First-principles data

Hf-Fe-Ir compound Hf4FeIr3 (I4/mmm), neutral Ir-on-Hf antisite defect, periodic cell with 32 atoms | r2SCAN | density of states within about 0.4 eV of the Fermi level: 0.584 states/eV per atom | spin polarisation near the Fermi level: 4.55 % | largest spin moment on one atom: 2.266 μB